Computed values

When a (100)-oriented K2GeSe3 surface (space group P-1) is calculated with r2SCAN+rVV10, the surface energy is 0.2 J/m².

When CdGaPS (space group P3m1) is calculated with DD-RSH-CAM with spin-orbit coupling, the calculated band gap is 2.4 eV.

We ran r2SCAN+rVV10 on vanadium antimonate (space group Pnna) and found that its calculated least direct gap is 1.69 eV.

We ran r²SCAN on Ta2Cu (space group I4/mmm) and found that its energy of formation is 0.2 eV per atom.

We ran HSEsol on Zn3TeSe2 (space group Cc) and found that its volume is 24 Å³ per atom.

We ran AMSET without the carriers' screening of phonons (r2SCAN's bands fitted to HSE06's, with spin-orbit coupling) on HfTeSe4 (space group P2/m) and found that its mobility of holes at 300 K by AMSET is 100 cm²/(V s), its peak power factor with holes at 300 K by AMSET is 7.6 μW/(cm K²), its Seebeck coefficient with 10¹⁹ holes per cm³ at 300 K by AMSET is 221 μV/K, its peak figure of merit with holes at 300 K for an assumed lattice is 0.19, its mobility of holes at 300 K by AMSET along the second-best axis is 37 cm²/(V s) and its rate at which polar phonons scatter holes in the pure crystal at 300 K is 60.8 per ps.

When CuHg2AlS4 (space group I-4) is calculated with TASK, the calculated excess of the least direct gap over the band gap in TASK is 0.00 eV.

We ran r²SCAN on the (101) surface of Li2YTa2O7 (space group I4/mmm) (remark: perhaps lowered by a distortion) and found that its surface energy is 0.9 J/m².

We ran vdW-DF-cx on Sc2BiSe (space group R-3m) and found that its net moment is 0.0 μB per atom.

We ran r2SCAN, Reuss's bound at 300 K on GdNi3 (space group R-3m) and found that its Reuss bulk modulus at 300 K by r2SCAN is 132.6 GPa.

When InGeBi (space group Pnma) is calculated with r2SCAN+rVV10, from the optical spectrum, the plasma energy of the free electrons is 6.21 eV.

We ran r²SCAN on aluminate sodalite Cd4Al6O12S and found that its energy of formation is -2.6 eV per atom.

We ran r2SCAN+U on CaMn6SiO12 (space group I41/acd) (temperature: 300) (remark: without scattering by spins) and found that its lattice thermal conductivity in its best direction at 300 K by the Boltzmann equation in r2SCAN+U is 3.39 W/(m K), its mean lattice thermal conductivity with one isotope of each element at 300 K by the Boltzmann equation in r2SCAN+U is 3.20 W/(m K), its lattice thermal conductivity along a at 300 K by the Boltzmann equation in r2SCAN+U is 3.11 W/(m K), its lattice thermal conductivity along b at 300 K by the Boltzmann equation in r2SCAN+U is 3.11 W/(m K) and its lattice thermal conductivity along c at 300 K by the Boltzmann equation in r2SCAN+U is 3.39 W/(m K).

When Al2BiP (space group I-42d) (temperature: 300) is calculated with Boltzmann equation in r2SCAN, the mean lattice thermal conductivity at 300 K by the Boltzmann equation in r2SCAN is 22.52 W/(m K), the lattice thermal conductivity in its worst direction at 300 K by the Boltzmann equation in r2SCAN is 20.30 W/(m K), the ratio of the best direction's lattice thermal conductivity to the worst's at 300 K by the Boltzmann equation in r2SCAN is 1.16, the mean width of the phonons, as a share of their frequency, at 300 K by the Boltzmann equation in r2SCAN is 0.54 % and the share of the lattice thermal conductivity that is tunnelling between modes at 300 K by the Boltzmann equation in r2SCAN is 0.43 %.

We ran r²SCAN on Ca3Pr3Si4 (space group Amm2) and found that its bulk modulus is 57 GPa.

We ran HSE06 on Mg2NiTa2O8 (space group C2/m) and found that its calculated band gap is 3.9 eV.

When praseodymium arsenate (space group I41/amd) is calculated with r²SCAN, the shear modulus is 43 GPa and the Young's modulus is 116 GPa.

We ran r²SCAN on Ag2TiO3 (space group C2/c) and found that its density is 6.48 g/cm³, its energy above competing phases is 9 meV/atom and its cohesive energy is 4.89 eV/atom.

We ran r²SCAN on a (010)-oriented MnFe14Ga surface (space group Cmmm) and found that its surface energy is 2.3 J/m².

We ran r²SCAN on Nb2B (space group I4/m) and found that its density is 7.94 g/cm³, its energy above competing phases is 68 meV/atom, its cohesive energy is 6.85 eV/atom and its states at Fermi level is 0.57 per eV per atom.

We ran r²SCAN on ThCu3 (space group P63/mmc) and found that its net moment is 0.0 μB per atom.

Measurements on CaSiO3 (wollastonite, P-1) find a formation enthalpy of -1567.3 kJ/mol, or -3.2488 eV/atom (298 K). We ran r2SCAN0 on davemaoite (calcium metasilicate) (space group Pm-3m) and found that its energy of formation is -3.1 eV per atom.

When a (10-10)-oriented CaLaZn10 surface (space group P6/mmm) is calculated with r²SCAN, the surface energy is 1.1 J/m².

We ran vdW-DF-cx on Y4N3 (space group R-3m) and found that its net moment is 0.0 μB per atom.

We ran r²SCAN on Tl3P11 (space group Pbcn) and found that its volume is 27 Å³ per atom.

When ordered MgTe0.75Se0.25 (space group P-4m2) is calculated with perturbation theory (r2SCAN), the electronic permittivity, as AMSET was given it is 4.8.

When ordered Zr0.25Ti0.75GeO3 (space group I4mm) is calculated with HSE06, the calculated band gap is 2.7 eV.

We ran r²SCAN on CaSb3 (space group P-1) and found that its shear modulus is 22 GPa and its Young's modulus is 54 GPa.

We ran r2SCAN, from the Fermi surface on ZrTa2N (space group P4/nmm) and found that its mean plasma frequency is 4.53 eV.

We ran r2SCAN+rVV10 on Au2TeS2 (space group C2/m) and found that its width of the hyperbolic range of photon energy is 0.00 eV, its chroma C* is 2, its lightness L* is 76.6, its redness a* is -1, its yellowness b* is -1 and its least plasma energy over polarisations is 3.00 eV.

When K2BaSnTe4 (space group I-42m) is calculated with r²SCAN, the energy of formation is -1.2 eV per atom.

We ran r2SCAN+rVV10 on a (110)-oriented Y5AuTe4 surface (space group I4/m) and found that its work function is 3.3 eV.